Calculated properties

Crystal & Case & Theory & Remark & In 1s binding energy shift in the initial-state approximation, relative to the In mean in the pristine film [eV] & ΔE$_{B}$(In 1s, initial state) with respect to the same site in the defect-free cell [eV] \\
\hline
In-Zn-O in the amorphous phase (In:Zn at. ratio 2:1) & In atom (neighbours O at 2.04, 2.12, 2.14 and 2.36 Å; H at 1.81 Å; nearest metal In at 3.09 Å; 1.81 Å from the defect) at an O vacancy holding one H (charge +1; as H on metal; the missing O was bonded to 3 In; nearest metals In at 2.0 Å, In at 2.3 Å, In at 2.4 Å, In at 3.1 Å and In at 3.2 Å) & r2SCAN & not checked against measurements; a learned potential made the glass; the structure isn't a minimum in HSE06; without the cell's charged background, about 0.2 eV higher per unit of positive charge; with the core hole its sign may differ & 0.62 & 0.51 \\
amorphous In-Ga oxide (In:Ga = 2:1) & In atom (bonded to 5 O; to 6 O without the defect; 2.52 Å from the defect) at an O vacancy holding two H (charge +2; as one H on metal and a hydroxyl; the missing O was bonded to 4 In; nearest metals In at 2.1 Å, In at 2.2 Å, In at 2.5 Å, In at 2.6 Å and Ga at 3.6 Å) & r2SCAN & not checked against measurements; a learned potential made the glass; without the cell's charged background, about 0.2 eV higher per unit of positive charge; with the core hole its sign may differ & 0.36 & 0.22 \\
amorphous multicomponent oxide with In, Ga and Zn cations in a mole ratio of 2:1:3 & In atom (bonded to 5 O; 3.75 Å from the defect) at an O vacancy (charge 0; the missing O was bonded to 1 In and 3 Zn; nearest metals In at 1.4 Å, Zn at 1.9 Å, Zn at 2.0 Å, Zn at 2.2 Å and Zn at 3.2 Å) & r2SCAN & not checked against measurements; a learned potential made the glass; with the core hole its sign may differ & 0.15 & -0.07 \\
amorphous multicomponent oxide with In, Ga and Zn cations in a mole ratio of 3:1:1 & In atom (bonded to 5 O and 1 H; to 5 O without the defect; 2.25 Å from the defect) at an O vacancy with one H 2.9 Å away (charge -1; as H on metal; the missing O was bonded to 2 In, 1 Ga and 1 Zn; the metals nearest to the vacant site are Ga at 1.4 Å, In at 2.0 Å, In at 2.2 Å, Zn at 2.4 Å and Ga at 3.2 Å) & r2SCAN & not checked against measurements; a learned potential made the glass; the structure isn't a minimum in HSE06; it may ionize in a larger cell; metals trap two of the electrons, and in HSE06 such forms are almost never as stable as charge +1; without the cell's charged background, about 0.2 eV higher per unit of positive charge; with the core hole its sign may differ & -0.37 & -0.26 \\
amorphous In-Ga oxide (In:Ga = 1:1) & In atom (bonded to 6 O; 2.91 Å from the defect) at interstitial H (charge +1; as a hydroxyl; nearest metals Ga at 2.4 Å, Ga at 2.4 Å, In at 2.8 Å, In at 2.9 Å and Ga at 3.0 Å) & r2SCAN & not checked against measurements; a learned potential made the glass; includes a lasting rearrangement of the glass; without the cell's charged background, about 0.2 eV higher per unit of positive charge; with the core hole its sign may differ & -0.20 & 0.07 \\